DFT results

With LAK on r2SCAN geometries, we obtain for AlP (space group F-43m) doped with 3.8×10²⁰ cm⁻³ C occupying 1.56% of the P sublattice (periodic dopants in the neutral charge state, lattice vectors of the r2SCAN-relaxed undoped host, spin-orbit effects omitted) (remark: not checked against measurements) a valence-band shift ΔE_v relative to the undoped crystal, aligned at the host cores of 0.045 eV, a spectral weight retained by the valence band edge of 99 %, a projection of the VBM state onto C of 1.7 %, a change in CBM energy due to doping, with the host atom cores as reference of 0.034 eV, a band-unfolding weight of the CBM state of 100 % and a C-projected weight of the conduction-band edge of 0.3 %.
Calculations on P3̅m1 HfS2 with Br at 1.7×10²¹ cm⁻³ on 5.56% of S sites (layered crystal in bulk form, neutral dopant superlattice, r2SCAN+rVV10 cell parameters of the undoped host, SOC excluded) with LAK on r2SCAN+rVV10 geometries (remark: not checked against measurements) yield a valence-band shift ΔE_v relative to the undoped crystal, aligned at the host cores of -0.130 eV, a spectral weight retained by the valence band edge of 92 %, a projection of the VBM state onto Br of 2.2 %, a change in CBM energy due to doping, with the host atom cores as reference of -0.029 eV, a band-unfolding weight of the CBM state of 96 % and a Br-projected weight of the conduction-band edge of 0.3 %.
With r²SCAN, we obtain for ZnSe (F-43m) with I on 3.12% of the Se sites (6.9×10²⁰ cm⁻³) (periodic array of neutral dopants, at the undoped r2SCAN lattice, no spin-orbit coupling) (remark: not checked against measurements) a valence-band shift ΔE_v relative to the undoped crystal, aligned at the host cores of -0.047 eV, a spectral weight retained by the valence band edge of 98 %, a projection of the VBM state onto I of 1.5 %, a change in CBM energy due to doping, with the host atom cores as reference of -0.026 eV, a band-unfolding weight of the CBM state of 99 % and an I-projected weight of the conduction-band edge of 0.9 %.
Calculations on Zn2SnO4 (P4122) with 12.5% Ti substitution for Sn (1.5×10²¹ cm⁻³) (periodic dopants in the neutral charge state, lattice vectors of the r2SCAN-relaxed undoped host, spin-orbit effects omitted) with TASK on r2SCAN geometries (remark: not checked against measurements) yield a valence-band shift ΔE_v relative to the undoped crystal, aligned at the host cores of -0.007 eV, a spectral weight retained by the valence band edge of 98 %, a projection of the VBM state onto Ti of 0.1 %, a change in CBM energy due to doping, with the host atom cores as reference of 0.165 eV, a band-unfolding weight of the CBM state of 95 % and a Ti-projected weight of the conduction-band edge of 0.8 %.
Calculations on AlP (space group F-43m) doped with 7.6×10²⁰ cm⁻³ S occupying 3.12% of the P sublattice (periodic dopants in the neutral charge state, lattice vectors of the r2SCAN-relaxed undoped host, spin-orbit effects omitted) with TASK on r2SCAN geometries (remark: not checked against measurements) yield a valence-band shift ΔE_v relative to the undoped crystal, aligned at the host cores of -0.060 eV, a spectral weight retained by the valence band edge of 97 %, a projection of the VBM state onto S of 0.8 %, a change in CBM energy due to doping, with the host atom cores as reference of -0.074 eV, a band-unfolding weight of the CBM state of 99 % and a S-projected weight of the conduction-band edge of 2.1 %.
Calculations on 3C-SiC:O (F-43m, [O] = 3.0×10²¹ cm⁻³, 6.25% of Si sites) (periodic impurities in the neutral charge state, lattice vectors from r2SCAN before doping, defect point group C_2v, SOC off) with LAK on r2SCAN geometries (remark: not checked against measurements) yield a valence-band shift ΔE_v relative to the undoped crystal, aligned at the host cores of -0.022 eV, a spectral weight retained by the valence band edge of 76 %, a projection of the VBM state onto O of 7.0 %, a VBM spin splitting (minority − majority) of 0.090 eV, a change in CBM energy due to doping, with the host atom cores as reference of 0.391 eV and a band-unfolding weight of the CBM state of 83 %.
Calculations on the R3m phase of InGaZnO4 with titanium impurities occupying 4% of the indium lattice sites (4.9×10²⁰ per cm³) (crystalline, Ga and Zn in distinct layers, ordered neutral dopants, lattice constants fixed at pristine r2SCAN values, SOC neglected) with r²SCAN (remark: not checked against measurements) yield a valence-band shift ΔE_v relative to the undoped crystal, aligned at the host cores of 0.005 eV, a spectral weight retained by the valence band edge of 99 %, a projection of the VBM state onto Ti of 0.0 %, a change in CBM energy due to doping, with the host atom cores as reference of 0.016 eV, a band-unfolding weight of the CBM state of 99 % and a Ti-projected weight of the conduction-band edge of 0.6 %.
With HSE06 on r2SCAN geometries, we obtain for AlP (space group F-43m) doped with 7.6×10²⁰ cm⁻³ Zn occupying 3.12% of the Al sublattice (periodic dopants in the neutral charge state, lattice vectors of the r2SCAN-relaxed undoped host, spin-orbit effects omitted) (remark: not checked against measurements) a valence-band shift ΔE_v relative to the undoped crystal, aligned at the host cores of 0.142 eV, a spectral weight retained by the valence band edge of 91 %, a projection of the VBM state onto Zn of 3.3 %, a change in CBM energy due to doping, with the host atom cores as reference of 0.069 eV, a band-unfolding weight of the CBM state of 99 % and a Zn-projected weight of the conduction-band edge of 1.1 %.
With r²SCAN, we obtain for AlP (space group F-43m) doped with 7.6×10²⁰ cm⁻³ Se occupying 3.12% of the P sublattice (periodic dopants in the neutral charge state, lattice vectors of the r2SCAN-relaxed undoped host, spin-orbit effects omitted) (remark: not checked against measurements) a valence-band shift ΔE_v relative to the undoped crystal, aligned at the host cores of -0.058 eV, a spectral weight retained by the valence band edge of 99 %, a projection of the VBM state onto Se of 1.3 %, a change in CBM energy due to doping, with the host atom cores as reference of -0.045 eV, a band-unfolding weight of the CBM state of 99 % and a Se-projected weight of the conduction-band edge of 2.0 %.
With r²SCAN, we obtain for AlAs (F-43m) at 6.25% Ge occupancy of the Al site (1.4×10²¹ Ge atoms per cm³) (periodic dopants in the neutral charge state, lattice vectors of the r2SCAN-relaxed undoped host, spin-orbit effects omitted) (remark: not checked against measurements; its carriers are neither clearly free nor bound) a valence-band shift ΔE_v relative to the undoped crystal, aligned at the host cores of -0.034 eV, a spectral weight retained by the valence band edge of 99 %, a projection of the VBM state onto Ge of 1.4 %, a VBM spin splitting (minority − majority) of 0.020 eV, a change in CBM energy due to doping, with the host atom cores as reference of -0.043 eV and a band-unfolding weight of the CBM state of 99 %.
With r2SCAN on r2SCAN+rVV10 geometries, we obtain for sulfur-doped 2H-MoSe2 (P63/mmc) at a doping level of 6.7×10²⁰ atoms/cm³ (2.08% Se-site substitution) (layered crystal in bulk form, neutral dopant superlattice, r2SCAN+rVV10 cell parameters of the undoped host, SOC excluded) (remark: not checked against measurements) a valence-band shift ΔE_v relative to the undoped crystal, aligned at the host cores of 0.006 eV, a spectral weight retained by the valence band edge of 100 %, a projection of the VBM state onto S of 0.7 %, a change in CBM energy due to doping, with the host atom cores as reference of 0.007 eV, a band-unfolding weight of the CBM state of 99 % and a S-projected weight of the conduction-band edge of 0.4 %.
With TASK on r2SCAN geometries, we obtain for Be-substituted GaAlAs2 (P-4m2, 12.5% of the Al sublattice, dopant concentration 1.4×10²¹ cm⁻³) (chemically ordered alloy, periodic neutral impurities, r2SCAN lattice of the undoped host, spin-orbit coupling neglected) (remark: not checked against measurements) a valence-band shift ΔE_v relative to the undoped crystal, aligned at the host cores of 0.150 eV, a spectral weight retained by the valence band edge of 99 %, a projection of the VBM state onto Be of 1.2 %, a change in CBM energy due to doping, with the host atom cores as reference of 0.085 eV, a band-unfolding weight of the CBM state of 100 % and a Be-projected weight of the conduction-band edge of 0.6 %.